[r2SCAN meta-GGA] Si2 W1 in I4/mmm, freestanding [110]-oriented nanowire, 0.82 nm in diameter,, 18 atoms per repeat, as W6Si12: broken-bond fraction of the ideal bulk-truncated structure (bulk bonds ≤ 3.13 Å) = 31 %, proportion of under-coordinated atoms in the unrelaxed, as-cut geometry = 89 %